Calculated properties

With HSE06 on r²SCAN geometries, we obtain for an O atom (bonded to 2 In and 1 Ga; 2.65 Å from the defect) at an O vacancy (charge +2; the missing O was bonded to 1 In, 1 Ga and 1 Zn; nearest metals In at 2.3 Å, Zn at 2.4 Å, Ga at 2.7 Å, Zn at 2.9 Å and Zn at 3.5 Å) in underdense amorphous InGaZnO$_4$ of density 4.75 g/cm³ (remark: such values missed their lab check; a learned potential made the glass; includes a lasting rearrangement of the glass; the sign means little, as η is near 1) a ¹⁷O quadrupole coupling C_Q (eQV_zz/h) of -3.86 MHz.
Calculations on an O atom (bonded to 3 In at 2.09 to 2.14 Å) in amorphous 10:1:1 indium-gallium-zinc oxide (defect-free, quenched sample 3) with LAK on r²SCAN geometries (remark: such values missed their lab check; a learned potential made the glass) yield a ¹⁷O quadrupole coupling C_Q (eQV_zz/h) of 4.52 MHz.
With r²SCAN, we obtain for an O atom (bonded to 1 Ga and 2 Zn; 3.07 Å from the defect) at an O vacancy holding two H (charge +2; as one H on metal and a hydroxyl; the missing O was bonded to 1 Ga and 3 Zn; nearest metals Ga at 1.8 Å, Zn at 2.1 Å, Zn at 2.3 Å, Zn at 2.8 Å and Zn at 3.3 Å) in amorphous In-Ga-Zn oxide (In:Ga:Zn = 1:3:6) (remark: such values missed their lab check; a learned potential made the glass; the structure isn't a minimum in HSE06) a ¹⁷O quadrupole coupling C_Q (eQV_zz/h) of 4.16 MHz and a quadrupolar asymmetry parameter η$_Q$ of 0.04.
Calculations on an O atom (bonded to 3 Ga; 3.27 Å from the defect) at an O vacancy (charge 0; the missing O was bonded to 3 Ga; nearest metals Ga at 1.6 Å, Ga at 1.7 Å, Ga at 2.4 Å, Ga at 2.8 Å and Ga at 3.2 Å) in amorphous 1:4:1 indium-gallium-zinc oxide with HSE06 on r²SCAN geometries (remark: such values missed their lab check; a learned potential made the glass) yield a ¹⁷O quadrupole coupling C_Q (eQV_zz/h) of 6.10 MHz.
Calculations on an O atom (bonded to 2 In and 2 Zn; 2.66 Å from the defect) at an O vacancy (charge 0; the missing O was bonded to 1 In and 3 Zn; nearest metals In at 1.2 Å, Zn at 2.0 Å, Zn at 2.4 Å, Zn at 2.8 Å and Zn at 3.3 Å) in amorphous In-Ga-Zn oxide (In:Ga:Zn = 3:1:1) with HSE06 on r²SCAN geometries (remark: such values missed their lab check; a learned potential made the glass) yield a ¹⁷O quadrupole coupling C_Q (eQV_zz/h) of 4.08 MHz.
With r²SCAN, we obtain for an O atom (bonded to 3 Ga; 2.73 Å from the defect) at an O vacancy holding one H (charge +1; as H on metal; the missing O was bonded to 3 Ga; nearest metals Ga at 1.7 Å, Ga at 1.9 Å, Ga at 2.5 Å, Ga at 3.1 Å and Ga at 3.5 Å) in amorphous Ga$_2$O$_3$ (remark: such values missed their lab check; a learned potential made the glass) a ¹⁷O quadrupole coupling C_Q (eQV_zz/h) of 6.14 MHz and a quadrupolar asymmetry parameter η$_Q$ of 0.45.
With LAK on r²SCAN geometries, we obtain for an O atom (bonded to 2 In and 2 Zn; 2.55 Å from the defect) at interstitial H (charge -1; as a hydroxyl; nearest metals Zn at 2.3 Å, Zn at 2.5 Å, Zn at 2.6 Å, In at 2.9 Å and Zn at 2.9 Å) in amorphous In-Ga-Zn oxide (In:Ga:Zn = 1:1:2) (remark: such values missed their lab check; a learned potential made the glass; it may ionize in a larger cell; metals trap two of the electrons, and in HSE06 such forms are almost never as stable as charge +1; includes a lasting rearrangement of the glass) a ¹⁷O quadrupole coupling C_Q (eQV_zz/h) of -2.77 MHz.
With LAK on r²SCAN geometries, we obtain for an O atom (bonded to 2 In and 1 Zn at 1.95 to 2.13 Å) in amorphous In-Zn-O with In:Zn = 1:2 (defect-free, quenched sample 1) (remark: such values missed their lab check; a learned potential made the glass) a ¹⁷O quadrupole coupling C_Q (eQV_zz/h) of 3.64 MHz.
With r²SCAN, we obtain for an O atom (neighbours Zn at 2.00 Å (which has 5 O), In at 2.10 Å (5 O), In at 2.23 Å (5 O), In at 2.26 Å (6 O); 2.58 Å from the defect) at an O vacancy holding two H (charge 0; as two H on metals; the missing O was bonded to 3 In; nearest metals In at 2.0 Å, In at 2.2 Å, In at 2.3 Å, Ga at 3.0 Å and Zn at 3.1 Å) in amorphous In-Ga-Zn oxide (In:Ga:Zn = 4:2:3) (remark: such values missed their lab check; a learned potential made the glass; the sign means little, as η is near 1) a ¹⁷O quadrupole coupling C_Q (eQV_zz/h) of -1.60 MHz and a quadrupolar asymmetry parameter η$_Q$ of 0.89.
With r²SCAN, we obtain for an O atom (bonded to 1 Ga and 2 Zn; 2.87 Å from the defect) at an O vacancy holding one H (charge -1; as H on metal; the missing O was bonded to 1 Ga and 3 Zn; nearest metals Zn at 1.4 Å, Zn at 1.9 Å, Zn at 2.0 Å, Ga at 2.3 Å and Zn at 3.3 Å) in amorphous Ga-Zn-O with Ga:Zn = 1:5 (remark: such values missed their lab check; a learned potential made the glass; it may ionize in a larger cell; metals trap two of the electrons, and in HSE06 such forms are almost never as stable as charge +1; the sign means little, as η is near 1) a ¹⁷O quadrupole coupling C_Q (eQV_zz/h) of 4.48 MHz and a quadrupolar asymmetry parameter η$_Q$ of 0.93.
Calculations on an O atom (bonded to 2 Ga and 1 Zn; 3.05 Å from the defect) at interstitial H (charge -1; as H on metal; nearest metals In at 1.8 Å, Ga at 2.7 Å, Ga at 2.7 Å, Zn at 2.8 Å and Zn at 2.9 Å) in amorphous 1:3:2 indium-gallium-zinc oxide with r²SCAN (remark: such values missed their lab check; a learned potential made the glass; usually not the lowest form at this charge) yield a ¹⁷O quadrupole coupling C_Q (eQV_zz/h) of 4.32 MHz and a quadrupolar asymmetry parameter η$_Q$ of 0.08.